Computed values

r²SCAN run on melt-quenched amorphous InGaZnO4 (quench rate 270 K/ps), In atom (bonded to 6 O; 3.70 Å from the defect) at an O vacancy holding two H (charge +2; as one H on metal and a hydroxyl; the missing O was bonded to 2 In, 1 Ga and 1 Zn; nearest metals Ga at 1.7 Å, Zn at 2.2 Å, In at 2.3 Å, In at 2.3 Å and In at 3.7 Å) (remark: such values missed their lab check, which had only other elements; a learned potential made the glass) finished: quadrupole coupling C_Q of ¹¹⁵In = 191 MHz, field-gradient asymmetry η = 0.33